First-principles data

When the (103) surface of Ag2BeSnSe4 (I-42m) is calculated with r²SCAN+rVV10, the surface energy γ is 0.52 J/m^2.